formula & space group & system & theory & remark & electric dipole moment of one repeat length of step (positive for work function change ΔΦ < 0) [D] \\
\hline
Co & P6$_3$/mmc, hexagonal & step running along [1-210] that results from misorientation towards (10-10) on the (10-11) surface, (40-43) vicinal slab, no reconstruction, step height 1 layer, terrace width 17.0 Å, short first interlayer spacing on the terrace, lowest-energy step-edge termination (PBEsol), minimum coordination number 8 at Co & DFT (PBEsol) & such dipoles came out smaller than the few measured ones & 0.034 \\